Q: What does one-shot HSE06 on r2SCAN+rVV10 orbitals and geometries give for a freestanding (101)-oriented tetragonal HfO2 (P42/nmc) thin film with a thickness of 5 cation layers (indexing cell: 3.6 × 3.6 × 5.2 Å, surface substitution: 3 O by 2 N, substitutions per face: 1 per 45 Å² cell) (remark: not checked against measurements)?
A: The energy of the crystal that it was cut from relative to the bulk monoclinic (P21/c) phase is 155.5 meV per cation.

Task: estimate the r2SCAN on r2SCAN+rVV10 geometries result for a freestanding (100)-oriented tetragonal ZrO2 (P42/nmc) thin film with a thickness of 8 cation layers (orientation given for a 3.6 × 3.6 × 5.2 Å bulk cell, excess oxygen bound as peroxide, 3 O per 37 Å² cell on each surface) (remark: not checked against measurements).
Answer: energy of the crystal that it was cut from relative to the bulk monoclinic (P21/c) phase 79.8 meV per cation

Task: estimate the HSE06 on r2SCAN+rVV10 geometries result for a Pca2_1 Hf0.5Zr0.5O2 (001) slab in vacuum (4 cation layers) (bulk P ∥ c, alternating Hf/Zr planes, unpassivated, faces labeled by P as cut) (remark: not checked against measurements).
Answer: energy of the crystal that it was cut from relative to the bulk monoclinic (P21/c) phase 67.1 meV per cation